Simulation summary

* CaTa4O11 in P6322, mobile electrons: r2SCAN+SOC Seebeck coefficient (1e+18 cm⁻³ doping, 900 K) -784 uV/K, Seebeck coefficient (1e+19 cm⁻³ doping, 900 K) -586 uV/K, Seebeck coefficient (1e+20 cm⁻³ doping, 900 K) -389 uV/K, Seebeck coefficient (1e+21 cm⁻³ doping, 900 K) -198 uV/K
* AgInCr4S8 in F-43m, at 300 K: r²SCAN median mean free path Λ of thermal energy carriers 150 nm, median v_g of heat-carrying phonons 2.6 km/s, median heat-carrier lifetime 59 ps
* InSbS2 in R-3m: r2SCAN+rVV10 (remark: has imaginary modes; without LO-TO splitting) highest phonon wavenumber at q = 0 (without LO–TO splitting) 334 cm^-1
* CaCuP2O7 in P21/c: r²SCAN calcium phonon band centre 184 cm^-1, copper phonon band centre 203 cm^-1, phosphorus phonon band centre 640 cm^-1, oxygen phonon band centre 523 cm^-1
* ZnAlON in Pca21: HSE high-frequency dielectric constant 3.96, index of refraction 1.99, n_max − n_min 0.153, normal-incidence reflectance below the band gap 0.109, electronic contribution to the polarizability 5.69 Å³ per formula unit
* Ag2CdSiSe3S in Cm: r2SCAN+rVV10 and r2SCAN maximum thickness-shear-mode (TSM) coupling coefficient k² 5.3 %, maximum effective transverse piezoelectric coefficient e_31,f 0.39 C m⁻², maximum piezoelectric energy-harvesting figure of merit (FOM) 1.7 GPa
* Sc5Hf3N8 in R-3m: r²SCAN vibrational free energy F_vib at T = 50 K 68 meV per atom, vibrational free energy F_vib at T = 100 K 67 meV per atom, vibrational free energy F_vib at T = 200 K 60 meV per atom, vibrational free energy F_vib at T = 298 K 46 meV per atom, vibrational free energy F_vib at T = 600 K -32 meV per atom, vibrational free energy F_vib at T = 1000 K -192 meV per atom
* A-site-ordered perovskite NdCu3Fe4O12: r2SCAN+U rms atomic displacement of neodymium per Cartesian direction at 0 K 0.032 Å, rms atomic displacement of copper per Cartesian direction at 0 K 0.036 Å, rms atomic displacement of iron per Cartesian direction at 0 K 0.038 Å, rms atomic displacement of oxygen per Cartesian direction at 0 K 0.053 Å
* gallium(II) sulfide in C2/m: r2SCAN+rVV10 maximum phonon frequency 378 cm^-1, ⟨ω_ph⟩ 219 cm^-1, T_D derived from the average phonon frequency 420 K, width of the largest phonon bandgap 34 cm^-1, ZPE 40.8 meV per atom, specific heat c_v at 298 K 0.440 kJ/(kg K) [experimental value: GaS (hexagonal, P63/mmc): Debye temperature 215 K]
* BaMg2Si2 in I4/mmm: r2SCAN+SOC (remark: The undoped crystal's own electrons and holes change the coefficient by 10 μV/K or more up to 10²¹ per cm³ at 300 K, up to 10²¹ at 600 K and up to 10²¹ at 900 K, and the second set's often at heavier doping and lower temperature too. Those values, of which some even have their sign reversed, hang on the overlap, and on giving electrons and holes the same relaxation time. r2SCAN can close a real gap. HSE06 gives these bands no gap) intrinsic charge-carrier density (n_i, 300 K) 4.1e+20 cm^-3, intrinsic charge-carrier density (n_i, 600 K) 4.6e+20 cm^-3, intrinsic charge-carrier density (n_i, 900 K) 5.7e+20 cm^-3
* Ag4SiO4 in P42/n, at 300 K: r²SCAN κ_L along a in a single 100 nm grain 1.0 W/m-K, lattice thermal conductivity along the b axis within a single 100 nm grain 1.0 W/m-K, intragranular κ_lat along the c axis (grain size 100 nm) 0.76 W/m-K
* Sr2BiAlS5 in Cmc21, electrons: HSE06+SOC Seebeck coefficient (1e+18 cm⁻³ doping, 600 K) -634 uV/K, Seebeck coefficient (1e+19 cm⁻³ doping, 600 K) -436 uV/K, Seebeck coefficient (1e+20 cm⁻³ doping, 600 K) -240 uV/K, Seebeck coefficient (1e+21 cm⁻³ doping, 600 K) -60 uV/K